Simulation summary

r2SCAN run on Cd3BeS4 (I-42m, no. 121) finished: bulk modulus = 68 GPa
r2SCAN+rVV10 run on ordered Hg0.25Zn0.75Se (Pmn2_1, no. 31) finished: bulk modulus = 64 GPa
r2SCAN+rVV10 run on PaSc (P-6m2, no. 187) finished: bulk modulus = 74 GPa
r2SCAN run on CuMnTiS4 (Imma, no. 74) finished: bulk modulus = 88 GPa
r2SCAN run on Ni3InSn2 (P6/mmm, no. 191) finished: bulk modulus = 125 GPa
r2SCAN+rVV10 run on CdBe4Te5 (I-4m2, no. 119) finished: bulk modulus = 57 GPa
r2SCAN run on Nb2Al (P4_2/mnm, no. 136) finished: bulk modulus = 167 GPa
r2SCAN run on ScZr2Sb (Cmcm) finished: bulk modulus = 86 GPa
r2SCAN run on TaZn3 (Pm-3m, no. 221) finished: bulk modulus = 146 GPa
r2SCAN+rVV10 run on AuSbS (Pnma) finished: bulk modulus = 59 GPa
r2SCAN run on ZrTaC2 (P4/mmm) finished: bulk modulus = 283 GPa
r2SCAN run on Sc3SiTe2 (C2/m, no. 12) finished: bulk modulus = 70 GPa
r2SCAN run on SmPdCd (P-62m, no. 189) finished: bulk modulus = 86 GPa
r2SCAN run on La7Pt5 (C2/m, no. 12) finished: bulk modulus = 58 GPa
r2SCAN+rVV10 run on Cu2ZnSiSe3S (P1, no. 1) finished: bulk modulus = 78 GPa
r2SCAN+U run on Sr6LaMn(BO3)6 (P-1) finished: bulk modulus = 76 GPa